DFT results

formula & symmetry & experimental value & theory & remark & E$_f$ [eV per atom] \\
\hline
monoclinic NbWCN & Pm, #6 & - & PBEsol & - & -0.43 \\
GeC3O8 & C2 & - & r2SCAN & - & -1.11 \\
orthorhombic PdPtGeSi & Pmn2$_1$, #31 & - & LDA & - & -0.56 \\
tetragonal Zn$_2$Mg$_6$BN & P4/mmm, #123 & - & MACE-MPA-0 (machine-learned potential) & - & -0.04 \\
cubic AlTi$_3$N & Pm-3m, #221 & - & WC & - & -1.05 \\
orthorhombic MoTa$_2$Si$_6$ & C222, #21 & - & PBE & - & -0.45 \\
monoclinic Ti$_3$NbSi$_4$ & Pm, #6 & - & PBE & - & -0.73 \\
monoclinic Si$_4$GeSn$_3$ & Cm, #8 & - & r2SCAN & - & 0.20 \\
orthorhombic ZnSnCdO$_3$ & Pmm2, #25 & - & revTPSS & - & -1.08 \\
trigonal Zn$_3$Sn$_5$S$_7$Se & P3m1, #156 & - & PBE & - & -0.44 \\
NiAuSn8 & C222 & - & PBEsol & - & -0.15 \\
GeS & Cmcm & GeS (Pnma): formation enthalpy -69 kJ/mol (298 K) & rVV10 & - & -0.39 \\
monoclinic MoCoS$_2$Se$_2$ & Cm, #8 & - & PET-OMat-S (machine-learned potential) & doubtful: it includes the strain energy of another functional's geometry & -0.40 \\
rhombohedral AlGaO$_3$ & R3c, #161 & - & PBE & - & -2.38 \\
3C-carborundum & - & formation enthalpy -65.3 kJ/mol (cubic, beta, 298.15 K) & SCAN & doubtful: it includes the strain energy of another functional's geometry & -0.34 \\
Mn2PBr & P3m1 & - & PET-OMat-S (machine-learned potential) & doubtful: it includes the strain energy of another functional's geometry & -0.08 \\
trigonal V$_6$AsN$_2$ & P312, #149 & - & PW91 & - & -0.52 \\
Li2FeCuO4 & I-4m2 & - & PBE & doubtful: it includes the strain energy of another functional's geometry & -1.33 \\
tetragonal CSi$_5$N$_8$ & I-4, #82 & - & PET-OMat-S+D3(BJ) (machine-learned potential) & - & -0.81 \\
rhombohedral GaAl$_3$O$_6$ & R3, #146 & - & SevenNet-l3i5 (machine-learned potential) & - & -2.71 \\
Ga2Ge4O11 & P-1 & - & r2SCAN+D3(BJ) & - & -1.85 \\
orthorhombic aluminium thiophosphate & P222, #16 & - & LDA & - & -0.64 \\
trigonal CoCd$_2$MgO$_4$ & P3m1, #156 & - & PBEsol & not the ground state & -1.26 \\
AgAu2Sn & F-43m & - & PBEsol & - & -0.04 \\
orthorhombic PtIrW$_2$ & Pmm2, #25 & - & SevenNet-l3i5 (machine-learned potential) & - & -0.30 \\
tetragonal Co$_4$SiSb$_2$ & I4/mcm, #140 & - & PBE & - & -0.15 \\
Ga3NP2 & P3m1 & - & PET-MAD-S 1.6 (machine-learned potential) & - & -0.34 \\
CsNaBeF4 & P63 & - & MS2 & doubtful: it includes the strain energy of another functional's geometry & -3.03 \\
cubic Sn$_2$CaSrO$_6$ & Fm-3m, #225 & - & MACE-MPA-0 (machine-learned potential) & - & -2.28 \\
orthorhombic Cu$_6$TaTi & Pmm2, #25 & - & rSCAN & doubtful: it includes the strain energy of another functional's geometry & 0.00 \\
hexagonal SnKPBr$_2$ & P-6m2, #187 & - & PBEsol & - & -0.70 \\
tetragonal Cd$_6$S$_5$Se & P-4m2, #115 & - & PET-OMAD-S+D3(BJ) (machine-learned potential) & - & -0.63 \\